Simulation summary

DFT (PBE) gives trigonal LaLuO₃ in P3m1 (+0.5% biaxial strain in the (0001) plane) a unit cell dimension a of 3.804 Å, a c-axis lattice parameter of 17.85 Å, a density of 8.058 g/cm^3, an avg. NN distance rNN of 2.333 Å, a minimum distance from O to its nearest neighbors of 2.181 Å and a longest O–neighbour distance in the first coordination sphere of 3.151 Å.

PBE+U predicts that GdRu2Al10 in Cmcm has a unit cell dimension a of 9.112 Å, a lattice parameter b of 10.25 Å and a c-axis lattice parameter of 9.169 Å.

DFT (PBE) predicts that ZrRu2Nb2N5 in Imm2 (at 5 GPa) has a unit cell dimension a of 3.245 Å, a lattice parameter b of 4.355 Å, a c-axis lattice parameter of 14.79 Å, a density of 8.725 g/cm^3, an avg. NN distance rNN of 2.149 Å and a minimum distance from N to its nearest neighbors of 2.115 Å.

rev-vdW-DF2 gives orthorhombic Ge₂NF in Aem2 (at 4.5 GPa) a unit cell dimension a of 7.573 Å, a lattice parameter b of 5.366 Å, a c-axis lattice parameter of 5.441 Å, a density of 5.355 g/cm^3, an avg. NN distance rNN of 1.996 Å and a minimum distance from Ge to its nearest neighbors of 1.949 Å.